| formula | case | functional | remark | result |
|---|---|---|---|---|
| (111)-oriented polar orthorhombic ZrO2 (space group Pca2_1) between short-circuited (0001)-oriented ruthenium electrodes | 6 cation planes thick, hcp Ru strained to fit the film, abrupt single-domain model, polarization counted from cubic fluorite, polarized from bottom to top, with one O vacancy just under cation plane 3 from the bottom (by its place in the cubic fluorite), on a site that is threefold in the bulk, one per 46 Å², neutral cell | PBEsol on r2SCAN+rVV10 geometries | not checked against measurements; includes a change in the film far from the defect | uncorrected E_form per vacancy with μ set by O2 at 0 K 5.75 eV |
| wurtzite AlN(0001) film sandwiched between two Al(111) electrodes under short-circuit boundary conditions | 8 cation planes thick, fcc Al strained to fit the film, abrupt single-domain model, polarized from bottom to top, with one N vacancy in the layer of cation plane 4 from the bottom, one per 58 Å², neutral cell | PBEsol on r2SCAN+rVV10 geometries | not checked against measurements; an electrode reconstructed | uncorrected E_form per vacancy with μ set by N2 at 0 K 5.30 eV |